First-principles data

Compound  System  Theory  Remark  Enthalpy minus the summed enthalpies of the isolated reactants, all at 298 K [kJ mol⁻¹]
intermediate of the gas-phase reaction Ru(C2H5)Cp(CO)2 + Si(OH)3(Si(OH)3) → Ru(Si(OH)3)(C2H5)(CO)2 + Si(OH)3(cyclo[CHCHCHCHCH])  singlet, whose only reacting bonds are the old Ru-C and the new Ru-Si; second reactant: a molecular model of an oxygen vacancy, which is an Si-Si bond; surface modeled: silica  PW6B95-D3(BJ)//ωB97X-D3(BJ)  not checked against measurements  108.2